Simulation summary

formula; space group; system; measured; functional; remark; E_surf [J m⁻²]
ordered Ga0.5Al0.5N; P3m1; (11-20) slab, film thickness 9.4 Å; -; GGA-PBEsol; -; 2.13
ordered GaP0.5As0.5; C2/m; (1 0 0) slab, film thickness 19.7 Å; -; MACE-MPA-0 (machine-learned potential); -; 0.71
TiNbO4; Cmmm; (0 1 0) slab, film thickness 13.4 Å; -; LDA; -; 0.78
zinc-blende AlP; F-43m; (110) surface, 3.9 Å film; -; GGA-PBE; -; 0.71
NiAs-type zirconium monotelluride; -; (11-20) slab, film thickness 5.5 Å; -; MACE-MPA-0 (machine-learned potential); -; 0.82
Hf2ReZn; Fm-3m; (110) surface, 6.9 Å film; -; PET-OMAD-S (machine-learned potential); -; 2.01
ordered Hf0.5Ti0.5O2; P2_1/m; (0 1 0) slab, film thickness 7.7 Å; -; GGA-PBEsol; -; 0.55
ordered Zr0.5Ti0.5N; Pmmn; (0 1 0) slab, film thickness 6.6 Å; -; r²SCAN; doubtful: it includes the strain energy of another functional's geometry; 1.40
ZrMoN2; P-6m2; (11-20) slab, film thickness 7.3 Å; -; GGA-PBEsol; -; 2.33
Ta2NbC2Si; I4mm; (1 1 0) slab, film thickness 4.4 Å; -; GGA-PBE; -; 1.80
B33 ZrNi; Cmcm; (0 0 1) slab, film thickness 10.2 Å; -; GGA-PBE; -; 1.85
Cs4PBr; R-3m; (11-20) slab, film thickness 15.6 Å; -; GGA-PBEsol; doubtful: it includes the strain energy of another functional's geometry; 0.14
Cr3Fe2; C2/m; (1 0 0) slab, film thickness 11.4 Å; -; MEAM (force field); -; 2.29
MgBeO2; P3m1; (11-20) slab, film thickness 7.5 Å; -; GGA-PBE; doubtful: it includes the strain energy of another functional's geometry; 0.59
niobium(IV) carbide; F-43m; (1 1 0) slab, film thickness 5.1 Å; NbC (Fm-3m): mean surface energy = 2.35 J/m²; MACE-MPA-0 (machine-learned potential); -; 1.86
L12 VPt3; -; (1 1 1) slab, film thickness 6.8 Å; -; MEAM (force field); -; 2.09